a-In–Ga–Zn–O with cation ratio In:Ga:Zn = 3:2:1, Ga atom (with a share of the trapped electrons; neighbours O at 1.81, 1.88 and 1.89 Å; nearest metal Zn at 2.70 Å; 3.35 Å from the defect) at interstitial H (charge -1; as a hydroxyl; nearest metals Zn at 2.2 Å, Zn at 2.4 Å, Zn at 2.5 Å, In at 3.0 Å and In at 3.1 Å) | LAK on r2SCAN geometries (remark: such values missed their lab check; a learned potential made the glass; the structure isn't a minimum in HSE06; it may ionize in a larger cell; metals trap two of the electrons, and in HSE06 such forms are almost never as stable as charge +1) | ⁷¹Ga quadrupolar coupling constant C_Q: 16.5 MHz | asymmetry parameter η of the electric field gradient tensor: 0.24
amorphous Ga2O3 (a-Ga2O3), Ga atom (bonded to 4 O and 1 H; to 5 O without the defect; 2.08 Å from the defect) at an O vacancy holding one H (charge +1; as H on metal; the missing O was bonded to 3 Ga; nearest metals Ga at 1.9 Å, Ga at 2.1 Å, Ga at 2.1 Å, Ga at 3.0 Å and Ga at 3.2 Å) | HSE06 on r2SCAN geometries (remark: such values missed their lab check; a learned potential made the glass) | ⁷¹Ga quadrupolar coupling constant C_Q: -20.2 MHz